DFT results

* am-InGaZnO4, O atom (bonded to 3 In; 3.34 Å from the defect) at an O vacancy (charge +2; the missing O was bonded to 1 In, 1 Ga and 1 Zn; nearest metals Zn at 2.3 Å, In at 2.6 Å, Ga at 2.7 Å, Zn at 3.2 Å and In at 3.4 Å): DFT (r2SCAN) (remark: such values missed their lab check; a learned potential made the glass) NQCC C_Q for ¹⁷O 5.02 MHz, asymmetry parameter η of the electric field gradient tensor 0.56